Within r2SCAN, Hf3CoN (Cmcm) is found to have a density of states at the Fermi level with spin-orbit coupling of 0.36 per eV per atom and a cohesive energy including spin-orbit coupling of 6.51 eV atom⁻¹.
Ra2AcIrO6 (C2/m) was studied in r2SCAN, where its density of states at the Fermi level with spin-orbit coupling equals 0.13 per eV per atom.